Formula  Symmetry  Case  Theory  Remark  Result
amorphous HfO2 with 6.7 OH per nm²  -  reaction O-H* + MoO2Cl2 → O-MoO2Cl* + HCl (first ligand exchange), 1.19 nm² cell  HSE06-D3(BJ)//r2SCAN+rVV10  not checked against measurements; one patch of a glass that a learned potential made  E_ads before reaction (negative = bound) -1.88 eV; reaction energy ΔE, separated reactants → separated products, at the most favorable site found -1.31 eV
NH* → H* + N* on NH-precovered Ru(0001) (9.8 NH/nm²)  -  cell cross-section 1.02 nm^2  r2SCAN+rVV10//rev-vdW-DF2  the same calculation in rev-vdW-DF2 missed its lab check on clean surfaces' barriers; the layer rearranges into a higher form than its reference, and a lower one may exist  E_a from the adsorbed reactant 1.22 eV; reverse reaction barrier with respect to separately adsorbed products 0.85 eV; ΔΔE_TS (covered − clean, each vs. gas phase) 1.19 eV
amorphous phase of In-Ga-Zn-O with 2:2:1 cation stoichiometry  -  O atom (bonded to 1 In, 2 Ga and 1 Zn; 3.31 Å from the defect) at interstitial H (charge -1; as H on metal; nearest metals Ga at 1.7 Å, Zn at 1.7 Å, In at 3.0 Å, Ga at 3.0 Å and In at 3.2 Å)  HSE06 on r2SCAN geometries  such values missed their lab check; a learned potential made the glass; usually not the lowest form at this charge; includes a lasting rearrangement of the glass  C_Q (e²qQ/h) of ¹⁷O 3.21 MHz
ZnInGaO4  R3m  V on In's site, ordered model, charge +2, no free-carrier scattering, averaged over directions  HSE06 (partly with r2SCAN force constants) + T-matrix and Boltzmann transport  the same calculation in r2SCAN missed its lab check on dopants that give free carriers; the defect's scattering is probably a little low; the change in the bonds probably reaches beyond the atoms calculated; the real, disordered material conducts heat much less well  defect density required to reduce the lattice thermal conductivity by 10% at room temperature 2.1e+19 per cm³; defect density required to reduce the lattice thermal conductivity by 50% at room temperature 4.2e+20 per cm³